First-principles data

[r2SCAN+D3(BJ)] C4O2S4 (P2_1/c), P = 0.5 GPa: me* = 2.58 m₀
[MACE-MPA-0 (machine-learned potential)] CoIrNi2Cu2 (C2/m): E_form = 0.1 eV atom⁻¹